Computed values

At the DFT (r2SCAN) level, BaMoSbO₆ (P3̄1c) shows a near-Fermi-level density of states (DOS, window half-width ≈ 0.4 eV) of 0.256 states/eV per atom.
At the DFT (PBEsol) level, Hf₄MoSi₃ (I4/mcm) shows a near-Fermi-level density of states (DOS, window half-width ≈ 0.4 eV) of 0.549 states/eV per atom.